Calculated properties

Q: What does RPBE//rev-vdW-DF2 give for the surface reaction CH3NH2_ads → CH3NH_ads + H_ads on single-crystal Ru(0001) (remark: not checked against measurements)?
A: The surface reaction energy ΔE, each adsorbate in its own cell is 0.02 eV.

Q: What does rev-vdW-DF2 give for decomposition of surface-bound Mo(cyclo-CCHCHCHCH)(CH2CHCH2)(CO)2 to adsorbed Mo(CH2CHCH2)(CO)2 and adsorbed cyclo-CCHCHCHCH on molybdenum (321) (remark: this method puts whole depositions too far uphill)?
A: The surface reaction energy ΔE, each adsorbate in its own cell is -0.81 eV.